Computed values

formula  symmetry  system  theory  remark  result
O_i near the a-Al2O3/a-InGaZnO4 interface  -  1.5 Å into the amorphous InGaZnO4 from interface 2, bonded to 1 Al + 1 O at charge 0, bonded to 1 Al + 2 In at charge -2, Fermi level at the VBM of amorphous InGaZnO4, against O2 molecules  HISS  one site in one model; not checked against measurements  formation energy (q = 0) 1.26 eV
bare, unpassivated (10-10) AlN  -  C atom (bonded to H and 2 C; C-C 1.38 to 1.39 Å; one of 2 alike) of intact adsorbed pyridine, adsorbate coverage of 1.08 per nm²  r2SCAN ΔSCF on r2SCAN+rVV10 geometries  not checked against measurements; less sure, as electrons probably drifted into a level that the hole pulls down  core-level C 1s binding-energy shift (relative to C bonded to H and 2 C in gaseous pyridine, the lower in binding energy of 2 such) 0.22 eV; initial-state part of the C 1s shift (relative to C bonded to H and 2 C in gaseous pyridine, the lower in binding energy of 2 such) 1.50 eV; final-state (screening) part of the C 1s shift (relative to C bonded to H and 2 C in gaseous pyridine, the lower in binding energy of 2 such) -1.28 eV
amorphous In-Zn oxide (In:Zn = 1:5)  -  Zn atom (bonded to 4 O; to 5 O without the defect; 2.35 Å from the defect) at an O vacancy with one H 2.6 Å away (charge +1; as H on metal; the missing O was bonded to 1 In and 3 Zn; the metals nearest to the vacant site are Zn at 2.4 Å, Zn at 2.6 Å, Zn at 2.7 Å, In at 2.9 Å and Zn at 3.1 Å)  DFT-r2SCAN  not checked against measurements; a learned potential made the glass; includes a lasting rearrangement of the glass; without the cell's charged background, about 0.2 eV higher per unit of positive charge; with the core hole its sign may differ  initial-state Zn 1s core-level binding energy shift relative to the Zn average in the defect-free film 0.32 eV; initial-state ΔBE(Zn 1s) vs. the same atom without the defect 0.37 eV
ScAl  Pm-3m  Y migration by the vacancy mechanism, starting from Y on Al's site and a vacancy of Al, whose lowest pair has Y moved to Sc's site  PBEsol on r2SCAN geometries  not checked against measurements; the host rearranges differently round the pair and the lone vacancy  vacancy–solute binding energy, positive for attraction 0.60 eV